Task: estimate the harmonic transition-state theory on rev-vdW-DF2 result for the reaction Ir(acac)3* + O* → Ir(CH3C(O)CHC(CH2)O)(acac)2* + OH* on Ir(100) (acac: acetylacetonate) (remark: this method missed its lab check on barriers; the barrier may be too low, as DFT didn't follow the whole path).
Answer: log10 of the forward rate constant in site⁻¹ s⁻¹ at 200 °C and unit coverages 5.0, log10 of the forward rate constant in site⁻¹ s⁻¹ at 300 °C and unit coverages 6.3, log10 of the forward rate constant in site⁻¹ s⁻¹ at 400 °C and unit coverages 7.1 and log₁₀(k_−1/s⁻¹), reverse step, per site with θ = 1 for each reacting adsorbate, T = 300 °C -7.2

Q: What does harmonic transition-state theory on r2SCAN+rVV10//rev-vdW-DF2 give for the reaction MoCp2Cl2* → MoCp2Cl* + Cl* on Mo(110) precovered with 1.7 (Cp) per nm² (A = 1.75 nm²) (remark: the same calculation in rev-vdW-DF2 missed its lab check on clean surfaces' barriers; an adsorbed state may be short-lived; the path may rise further; only an estimate, as no saddle converged; may be too fast, as any rise to the separated fragments isn't counted; further bonds break past the saddle)?
A: The log10 of the forward rate constant in s⁻¹ at 200 °C is 6.8, the log10 of the forward rate constant in s⁻¹ at 300 °C is 7.8 and the log10 of the forward rate constant in s⁻¹ at 400 °C is 8.6.